Simulation summary

[B3LYP-D4/C-PCM] first transition state in the aqueous cleavage of the Si-H bond of SiH2(CH3)-H (a cluster model of hydrogen-rich SiC or SiCO) by HF2⁻, 3 further explicit waters, etchant at 1 mol/L, associative path; at this point: Si-F forms: Si–H distance to the leaving group = 1.541 Å, modulus of the imaginary frequency ωi = 116 1/cm, Si-F distance (forming bond) = 2.234 Å, angle between the incoming and leaving groups at the reaction center = 174 °
[B3LYP-D4/C-PCM] second intermediate in the aqueous cleavage of the Si-H bond of SiH(OH)2-H by OH⁻, 3 further explicit waters, etchant at 1 mol/L, associative path; at this point: with the bond broken and a new group on the center: Si–H distance to the leaving group = 4.268 Å
[ωB97X-D3(BJ)] reactant complex of the gas-phase oxidative addition Cu(acac) + SiH2Cl2 → CuH(SiHCl2)(acac), singlet; acac: acetylacetonate: silicon–hydrogen distance for the bond that the reaction cleaves = 1.47 Å, Mayer bond order of the Si–H bond broken in the reaction = 0.95, Cu–Si distance (bond formed in the reaction) = 3.23 Å, MBO(Cu–Si) for the bond formed during the reaction = 0.00, Cu–H distance (bond formed in the reaction) = 3.86 Å, MBO(Cu–H) for the bond formed during the reaction = 0.00
[B3LYP-D4/C-PCM] intermediate in the aqueous cleavage of the Si-H bond of Si(SiH3)(OH)2-H (a cluster model of silicon) by water (helped by H3PO4), 3 further explicit waters, etchant at 1 mol/L, associative path; at this point: adduct: Si–H distance to the leaving group = 1.487 Å